Computed values

formula; symmetry; case; theory; remark; result
pristine NiSi(010) in the Pnma setting with b as the smallest lattice parameter; -; "surface Si atom (bonded to 4 Ni and Si, and to Cl of the adsorbate; level with the adsorbate-free surface's top heavy atom) beside intact adsorbed AlMe2Cl, adsorption density 0.89 nm⁻²"; r2SCAN+rVV10; "the thin slab distorts; the surface is metastable, as it has a lower form; at best metastable, as a reacted form is lower"; "smallest bonded Si–Ni distance 2.32 angstrom; length of the longest silicon–nickel bond 2.41 angstrom; Si-Si bond distance 2.45 angstrom; silicon–chlorine bond distance to the adsorbate 2.23 angstrom"
MgAl₂O₄ spinel; Fd3̄m, No. 227; Na in an interstitial position (Naᵢ); DD-RSH-CAM + a hydrogenic model with r2SCAN's band mass; "a lower state may be missing; the host's gap may be too wide; this method missed its lab check"; "charge-state transition level (0/+) referenced to the VBM 9.15 eV; charge-state transition level (0/+) under the CBM 0.08 eV"
2H-WS2 (P63/mmc) with Br on 1% of the S sites (3.7×10²⁰ cm⁻³); -; bulk layered crystal, periodic array of neutral dopants, at the undoped r2SCAN+rVV10 lattice, no spin-orbit coupling; r2SCAN on r2SCAN+rVV10 geometries; "not checked against measurements; its carriers are neither clearly free nor bound"; "valence-band shift ΔE_v relative to the undoped crystal, aligned at the host cores -0.015 eV; Bloch spectral weight of the VB edge 99 %; atom-projected weight of Br at the valence band edge E_V 0.1 %"
low-density amorphous InGaZnO₄ (4.75 g/cm³); -; "O atom (bonded to 1 In and 2 Zn; 3.76 Å from the defect) at an O vacancy (charge +2; the missing O was bonded to 2 Ga and 1 Zn; nearest metals Ga at 2.5 Å, Ga at 2.9 Å, Zn at 3.0 Å, Ga at 3.6 Å and In at 3.8 Å)"; HSE06 on r2SCAN geometries; "such values missed their lab check; a learned potential made the glass"; NQCC C_Q for ¹⁷O 5.05 MHz
Si on Hf's site in a stack of amorphous HfO2 between TaN(001) electrodes with 4.8 more O per nm²; -; 3.0 Å from the electrode's outer plane at interface 1, at a site bonded to 1 N + 6 O, 8.0×10¹³ per cm²; LAK; "one site in one model; includes a wider rearrangement of the stack; another form of the defect shifts it differently; only its sign was checked against measurements"; Δφ_bn (positive if EWF rises) -0.12 eV
elementary step CH₂CHCH* → CHCHCH* + H* on the Ni-terminated (100) surface of δ-Ni₂Si (axes b < a < c); -; -; r2SCAN+rVV10//rev-vdW-DF2; the same calculation in rev-vdW-DF2 missed its lab check; intrinsic activation energy of the surface step, from the adsorbed reactant 0.56 eV
amorphous In-Ga oxide (In:Ga = 3:1); -; O atom (bonded to 4 In at 2.06 to 2.32 Å), defect-free, quenched sample 2; r2SCAN; "such values missed their lab check; a learned potential made the glass"; "NQCC C_Q for ¹⁷O 1.71 MHz; EFG asymmetry parameter η 0.80"
wurtzite GaN with Sc on 33.3% of the cation sites, with the dopants filling adjacent basal planes in turn; -; stress-free, Ga32Sc16N48 cell; LDA; not checked against measurements; c-axis longitudinal speed of sound under open-circuit conditions 7.58 km s⁻¹
gaseous Zr(OEt); -; name: ethoxozirconium; ωB97M-V//ωB97X-D3(BJ); -; change in electronic energy from doublet to quartet 0.40 eV
amorphous In-Ga-Zn oxide (In:Ga:Zn = 2:1:1); -; "O atom (neighbours Ga at 1.84 Å (which has 4 O), In at 2.13 Å (6 O), In at 2.19 Å (6 O); 2.58 Å from the defect) at interstitial H (charge -1; as H on metal; nearest metals In at 1.8 Å, Ga at 2.6 Å, Zn at 2.7 Å, Zn at 2.7 Å and In at 2.7 Å)"; HSE06 ΔSCF on r2SCAN geometries; "not checked against measurements; a learned potential made the glass; usually not the lowest form at this charge; includes a lasting rearrangement of the glass; without the cell's charged background, about 0.2 eV higher per unit of positive charge"; O 1s binding energy relative to the average for oxygen in the defect-free film -0.61 eV
amorphous SiO₂ film surface with an areal OH density of 4.1/nm²; -; "reaction O-H* + RuO4 → O-RuO3(OH)* at a full inhibitor layer of acetic acid (bound by AcOH + OH* → C2H3O2* + H2O; 3.4 per nm²), 1.45 nm² supercell, gas pressure 10 Pa"; transition-state theory on rev-vdW-DF2//r2SCAN+rVV10; "not checked against measurements; one patch of a glass that a learned potential made; the product can fall back, so it assumes a further step that takes 1 s; the slab has a lower form; with estimated vibrations"; "log10 of the net rate per site in s⁻¹ at 150 °C, ignoring competing reactions -27.6; log10 of the net rate per site in s⁻¹ at 250 °C, ignoring competing reactions -24.6; log10 of the net rate per site in s⁻¹ at 350 °C, ignoring competing reactions -22.6"
Ru(0001) with 1.0×10¹⁴ cm⁻² F adsorbed on the terrace; -; etch step *RuF4 + *F → RuF5(g) (the Ru is an adatom, and takes F from the terrace), 1.01 nm² slab cell; rev-vdW-DF2//r2SCAN+rVV10; "not checked against measurements; other bonds change too"; reverse activation energy from the adsorbed products 0.77 eV
am-Al₂O₃ with a surface OH concentration of 7.2 per nm²; -; "Cl atom (no bond to the surface; accepting 2 H bonds from O) of reacted Si(nPr)Cl3 (split into C3H7Cl2Si (on O) and Cl (with no bond to the surface)), adsorption density 0.90 nm⁻²"; r2SCAN on r2SCAN+rVV10 geometries; "one small patch, and a learned potential made the glass; the surface is metastable, as it has a lower form; other products may be lower"; "atoms-in-molecules (AIM) charge on Cl in the ground state -0.73 e; net Bader charge of the core-ionized chlorine atom, core-hole charge included 0.06 e; adsorbate Bader electron gain in the core-hole state (overstates charge transfer) 0.16"
Pt(MeCp)Me3 adsorbed on bare TiN(111), ending in Ti; -; coverage 1.08 per nm², reacted: split into PtC7H10 (on Ti) and 2 × CH3 (on Ti), 4 Pt-C bonds opened; vdW-DF2; "the same calculation in r2SCAN+rVV10 missed its lab check; other products may be lower"; reaction energy for chemisorption from the gas, with reaction at the surface (negative = exothermic) -6.06 eV
CoH₂⁻ formation by electron attachment to gas-phase Co(O)H₂ with loss of a neutral oxygen atom; -; -; CCSD(T)//ωB97X-D3(BJ); "not checked against measurements; some of this molecule's thresholds have a large triples correction; spin-contaminated; a species has a lower, rearranged form; the neutral has a lower form"; reaction threshold energy from thermochemistry at 0 K 1.97 eV
HCl-induced splitting of Si(OH)₂F-OSi(OH)₃ (SiO₂ model cluster) at its Si–O bond under aqueous conditions; -; 3 additional explicit water molecules, 1 M preassociated etchant, alternative associative pathway, not the lowest path found; r2SCAN-D4/SMD//B3LYP-D4; this method missed its lab check; activation free energy at 25 °C (largest rise from the reactants or any earlier minimum) 93.9 kJ mol⁻¹
gas-phase reaction Ru(MeCp)2 → Ru(cyclo[C(CH2)CHCHCHCH])(MeCp) + H; -; -; ωB97M(2)//PBE0-D3(BJ); not checked against measurements; enthalpy change for the reaction at 298 K 386.9 kJ mol⁻¹
baddeleyite (ZrO₂); -; Si in an interstitial position (Siᵢ); DD-RSH-CAM; "a lower state may be missing; this method missed its lab check"; "charge-state transition level (2+/4+) referenced to the VBM 4.12 eV; charge-state transition level (2+/4+) under the CBM 2.17 eV; charge-state transition level (0/2+) referenced to the VBM 5.35 eV; charge-state transition level (0/2+) under the CBM 0.94 eV"
SiH₄(ads) on clean Cu(111); -; not dissociated, surface concentration 1.14E14 cm-2; RPBE; the same calculation in r2SCAN+rVV10 missed its lab check; adsorbate binding energy E_b (more negative = stronger binding) 0.27 eV
a 3-atom Mo cluster on Mo(110); -; lowest form found, unreacted with the surface; PBEsol; the same calculation in r2SCAN+rVV10 missed its lab check; "binding energy per atom relative to isolated adatoms (positive = bound) 0.31 eV; binding energy of one atom to the rest of the adsorbed cluster, relative to an isolated adatom (positive if bound) 0.47 eV; formation energy per atom relative to the bulk metal 0.88 eV; average energy per atom needed to remove all atoms of the cluster from the surface to vacuum as free atoms 6.24 eV"
clean CoSi₂(111) terminated by a Si-Co-Si trilayer; -; reaction MoO2Cl2 → MoOCl2* + O*, 1.10 nm² supercell, gas pressure 10 Pa; transition-state theory on rev-vdW-DF2//r2SCAN+rVV10; "this method missed its lab check on sticking probabilities; a higher saddle may lie on the way; other bonds change too; the adsorbed molecule has a nearly broken bond; with estimated vibrations"; lg(k/s⁻¹) for the reaction starting from the adsorbed state, 250 °C 5.0
Al on Si's site with added H near the interface of nitrided SiO2 on the polar faces of 4H-SiC; -; 3.1 Å into the 4H-SiC from interface 1, the Si face, (0001), of 4H-SiC against nitrided SiO2; r2SCAN; "one site in one model; not checked against measurements"; passivation reaction energy E_r w.r.t. H₂ molecules, with the Fermi energy at the centre of the 4H-SiC band gap (negative values exothermic) 0.62 eV
OH-covered a-HfO₂ with 6.7 OH nm⁻²; -; reaction O-H* + SiMe3(NMe2) → O-SiMe3* + HNMe2 (first ligand exchange), in-plane supercell area 1.19 nm²; r2SCAN+rVV10; "one patch of a glass that a learned potential made; the saddle covers only part of the step"; "transition-state interatomic distance of the H–N bond made in the reaction 1.03 angstrom; transition-state interatomic distance of the Si–O bond made in the reaction 2.26 angstrom; TS bond length of the O–H bond that is cleaved 2.02 angstrom; TS bond length of the Si–N bond that is cleaved 1.95 angstrom; lower bound on the imaginary frequency of the transition state 99 cm-1"
Al₃Nb; I4/mmm, No. 139; randomly placed Al atoms on Nb sites, D0₂₂ structure, 3.1 defects per 100 lattice sites, i.e. 12% of the Nb sublattice; LDA on PBEsol geometries; -; density of states at the Fermi level 0.24 states/(eV atom)